Simulation summary

[SevenNet-l3i5 (machine-learned potential)] monoclinic hafnium(IV) oxide: E_form = -3.56 eV atom⁻¹ [experimental value: formation enthalpy -1113 kJ/mol (monoclinic, 298 K)]
[PET-OMAD-S (machine-learned potential)] Ga2AlPAs2 [Imm2]: E_form = -0.38 eV atom⁻¹
[MACE-MPA-0 (machine-learned potential)] CdAl2SO3 [R-3m]: E_form = -2.03 eV atom⁻¹
[PBE] TiBi2AlO6 [R-3] (remark: doubtful: it includes the strain energy of another functional's geometry): E_form = -1.97 eV atom⁻¹